Calculated properties

| crystal | space group | functional | zz component of the Rh electric-field-gradient tensor in its principal axis system [×10²¹ V/m²] | quadrupole asymmetry parameter for rhodium |
|---|---|---|---|---|
| orthorhombic RhY6Te2 | Pnma | r2SCAN+rVV10 | 10.4 | 0.45 |